Compound	Space group	Case	Theory	Remark	Mean phonon-defect scattering rate τ⁻¹ at 2 THz from the mass perturbation V_M alone [ns⁻¹]	Mean phonon-defect scattering rate τ⁻¹ at 3 THz from the mass perturbation V_M alone [ns⁻¹]	Mean phonon-defect scattering rate τ⁻¹ at 4 THz from the mass perturbation V_M alone [ns⁻¹]	Mean phonon-defect scattering rate τ⁻¹ at 6 THz from the mass perturbation V_M alone [ns⁻¹]	Mean phonon-defect scattering rate τ⁻¹ at 8 THz from the mass perturbation V_M alone [ns⁻¹]	Mean phonon-defect scattering rate τ⁻¹ at 12 THz from the mass perturbation V_M alone [ns⁻¹]
4H-SiC	P63mc	S on C's site, 4H polytype, hexagonal (h) C site, neutral, 1e20 defects/cm³	r2SCAN + T-matrix and Boltzmann transport	this method missed its lab check	0.037	0.20	0.71	5.2	32	18